First-principles data

CdZn2S2Se(10-10) surface [P6_3mc], film thickness 10.3 Å / vdW-DF3-opt2 / electron affinity: 4.46 eV
lanthanum bismuth oxide (LaBiO4) [C2/c] / r²SCAN / volume: 14.9 Å3/atom